Ag1 F7 Hg1 Si1 (I212121, no. 24)
functional: DFT-HSE06
calculated smallest valence-to-conduction band separation at the same k-point: 3.32 eV
calculated band gap including spin-orbit coupling: 3.14 eV

Gd1 In2 O4 (C2/m, no. 12)
functional: DFT-r2SCAN
mean atomic volume: 14 A^3/atom